amorphous SiO2 with 4.1 OH per nm², reaction O-H* + Ru(EtCp)2 → O-Ru(EtCp)* + EtCpH (Ru(EtCp)2 = bis(ethylcyclopentadienyl)ruthenium) at a full inhibitor layer of (dimethylamino)dimethyl(octyl)silane (bound by SiMe2(nOct)(NMe2) + H* → SiC10H23* + C2H7N; 2.8 per nm²), less one molecule per cell,, 1.45 nm² cell by rev-vdW-DF2//r2SCAN+rVV10 (remark: not checked against measurements; one patch of a glass that a learned potential made; the reference layer relaxed to a lower form; the slab has a lower form) → E(adsorbed products) − E(separated reactants) 0.98 eV
bare Ru(0001) slab, H2 adsorbed on a full inhibitor layer of CF3COOH (bound by CF3COOH → C2O2F3* + ½ H2; 6.3 per nm²), 1.57 nm² supercell by RPBE//r2SCAN+rVV10 (remark: r2SCAN+rVV10 missed its lab check on layers' densities and losses) → E$_{ads}$ of the molecule (negative = bound) 0.00 eV
bare Cu(111) versus α-cristobalite SiO2(101) with 4.9 Si-H per nm², initial uptake of tetrakis(ethylmethylamido)hafnium with no inhibitor, precursor at 10 Pa by transition-state theory on r2SCAN+rVV10 (no better than guessing on published processes) (remark: this method missed its lab check on sticking probabilities; first steps on ideal surfaces, not a film's selectivity; the limits are for a further step that takes 1 s or no time; this approach missed its lab check on selectivity; uptake on Cu(111) may be too high) → lower bound of log₁₀(r$_{A}$/r$_{B}$) with A = Cu(111) and B = H-terminated cristobalite at 150 °C 8.9, lower bound of log₁₀(r$_{A}$/r$_{B}$) with A = Cu(111) and B = H-terminated cristobalite at 250 °C 9.2, lower bound of log₁₀(r$_{A}$/r$_{B}$) with A = Cu(111) and B = H-terminated cristobalite at 350 °C 9.3, upper limit of log10 of the uptake rate on Cu(111) over that on H-terminated cristobalite at 150 °C 18.7, upper limit of log10 of the uptake rate on Cu(111) over that on H-terminated cristobalite at 250 °C 17.1, upper limit of log10 of the uptake rate on Cu(111) over that on H-terminated cristobalite at 350 °C 15.9
clean (100) surface of TiN, reaction C4H4N* + H2 → pyrrole + H* at a full inhibitor layer of pyrrole (bound by pyrrole → C4H4N* + ½ H2; 3.9 per nm²), 1.78 nm² supercell by RPBE//r2SCAN+rVV10 (remark: r2SCAN+rVV10 missed its lab check on layers' densities and losses; a lower path may exist) → E$_{TS}$ − E(separated reactants) 1.48 eV
bare W(110) slab, reaction Mo(CO)6 → Mo(CO)5* + CO* at a full inhibitor layer of (dimethylamino)dimethyl(octyl)silane (bound by SiMe2(nOct)(NMe2) → SiC11H26N* + CH3*; 1.3 per nm²), 1.48 nm² supercell by r2SCAN+rVV10 (remark: the inhibitors move aside, over an unknown barrier) → Bader partial charge on the reacting Mo atom in the transition-state structure 1.36 e, Bader partial charge on the reacting C atom in the transition-state structure -0.06 e
bare Cu(111) slab, reaction Ru(tmm)(CO)3 → Ru(tmm)(CO)2* + CO* (Ru(tmm)(CO)3 = tricarbonyl(trimethylenemethane)ruthenium) at a full inhibitor layer of butyltrihydroxysilane (bound by Si(nBu)(OH)3 → SiC4H11O3* + ½ H2; 5.4 per nm²), less one molecule per cell,, 1.48 nm² supercell by rev-vdW-DF2//r2SCAN+rVV10 (remark: not checked against measurements; a lower path may exist; a surface atom is drawn up, over an unknown barrier; from a constrained structure, not a true saddle; the inhibitors move aside, over an unknown barrier; the reference layer relaxed to a lower form) → E$_{TS}$ − E(separated reactants) 3.93 eV, activation energy E$_{a}$ referenced to the adsorbed state 4.26 eV, E$_{TS}$(inhibited) − E$_{TS}$(uninhibited), each at its best site 3.98 eV
AlN(0001), with NH2 on three in four of the top Al atoms and NH3 on the rest, carrying the product of Mo(PhEt)2 → Mo(PhEt)* + PhEt, reaction Mo(PhEt)* + H2 → MoH(PhEt·H)*, 1.00 nm² supercell, gas pressure 10 Pa by transition-state theory on rev-vdW-DF2//r2SCAN+rVV10 (remark: not checked against measurements; a higher saddle may lie on the way; a lower path may exist; its electronic state is in doubt; the adsorbed and transition states count from slightly different forms of the surface; the path runs on past a lower product; the polar slab has an unscreened field; the precursor's own reaction is doubtful; the product can fall back, so it assumes a further step that takes 1 s; the reference surface relaxed to a lower form; with estimated vibrations) → log10 of the net rate per site in s⁻¹ at 150 °C, ignoring competing reactions -18.7, log10 of the net rate per site in s⁻¹ at 250 °C, ignoring competing reactions -17.1, log10 of the net rate per site in s⁻¹ at 350 °C, ignoring competing reactions -16.0, log10 of the net rate per site in s⁻¹ at 450 °C, ignoring competing reactions -15.2
hydroxylated monoclinic HfO2(-111), with 2.3 terminal OH and 2.3 bridging OH per nm², reaction Ru(tmm)(CO)3 → Ru(tmm)(CO)2* + CO (Ru(tmm)(CO)3 = tricarbonyl(trimethylenemethane)ruthenium), 1.31 nm² cell, gas at 10 Pa by transition-state theory on rev-vdW-DF2//r2SCAN+rVV10 (remark: this method missed its lab check on sticking probabilities) → log10 of the net rate per site in s⁻¹ at 150 °C, ignoring competing reactions -11.2, log10 of the net rate per site in s⁻¹ at 250 °C, ignoring competing reactions -9.3, log10 of the net rate per site in s⁻¹ at 350 °C, ignoring competing reactions -7.9, log10 of the net rate per site in s⁻¹ at 450 °C, ignoring competing reactions -6.9
hydroxylated m-ZrO$_{2}$(-111) with 4.5 bridging OH/nm², reaction O-H* + HfCl4 → O-HfCl3* + HCl at a full inhibitor layer of acetic acid (bound by AcOH + OH* → C2H3O2* + H2O; 4.5 per nm²), less one molecule per cell,, 1.33 nm² supercell, gas pressure 10 Pa by transition-state theory on optB88-vdW//r2SCAN+rVV10 (remark: not checked against measurements; with estimated vibrations) → Arrhenius parameter E$_{a}$ for the rate constant from the adsorbed state at 250 °C 0.65 eV, log10[k(250 °C)/s⁻¹] for the adsorbed precursor state reacting 6.8, log10 of the reverse rate constant in s⁻¹ at 250 °C 10.3, k$_{B}$ T² d ln k$_{des}$/dT for the gaseous product at 250 °C 0.60 eV, log10 k$_{des}$ (k$_{des}$ in s⁻¹) for the gaseous product at 250 °C 9.4, log10 of the reactive sticking coefficient at 250 °C 0.0
bare C54-TiSi2(001), tris(acetylacetonato)ruthenium adsorbed, 1.57 nm² cell by rev-vdW-DF2//r2SCAN+rVV10 (remark: not checked against measurements; crowded by its periodic images; the adsorbed molecule has a nearly broken bond; the slab has a lower form) → E$_{ads}$ of the molecule (negative = bound) -6.41 eV
Mo(110) with a (2×1) overlayer of 0.5 ML O in threefold hollow sites, bis(ethylcyclopentadienyl)ruthenium adsorbed on a full inhibitor layer of aniline (bound by aniline → C6H6N* + ½ H2; 3.9 per nm²), 1.82 nm² supercell by transition-state theory on rev-vdW-DF2//r2SCAN+rVV10 (remark: not checked against measurements; with estimated vibrations) → decadic logarithm of the molecular desorption rate constant in s⁻¹ at 150 °C 12.4
β-Si3N4(0001) with 6.0 OH and 6.0 NH per nm², carrying the product of O-H* + Mo(PhEt)2 → O-Mo(PhEt)(PhEt·H)*, reaction Mo(PhEt)(PhEt·H)* + H2 → MoH(PhEt)(PhEt·H)* + H* (with that H on an atom that held the fragment), 1.50 nm² supercell, gas pressure 10 Pa by transition-state theory on r2SCAN+rVV10 (remark: not checked against measurements; a by-product's leaving isn't counted; a lower path may exist; a product has no bond to the surface, and might desorb; other bonds change too; the product can fall back, so it assumes a further step that takes 1 s; the reference surface relaxed to a lower form; the slab has a lower form; the surface rearranged as it relaxed) → log10 of the net rate per site in s⁻¹ at 150 °C, ignoring competing reactions -8.6, log10 of the net rate per site in s⁻¹ at 250 °C, ignoring competing reactions -6.8, log10 of the net rate per site in s⁻¹ at 350 °C, ignoring competing reactions -7.2, log10 of the net rate per site in s⁻¹ at 450 °C, ignoring competing reactions -7.7
disordered RuO$_{2}$ on Ru(0001) with an OH density of 3.8 nm⁻² (ruthenium native-oxide model), tetrakis(dimethylamido)hafnium adsorbed on a full inhibitor layer of pyridine (bound by pyridine → pyridine*; 1.9 per nm²), less one molecule per cell,, 1.57 nm² supercell, gas pressure 10 Pa by transition-state theory on optB88-vdW//r2SCAN+rVV10 (remark: not checked against measurements; its electronic state is in doubt; one patch of a glass that a learned potential made; with estimated vibrations) → log10(θ) at adsorption-desorption equilibrium for the intact molecule, 250 °C, reactions ignored 0.0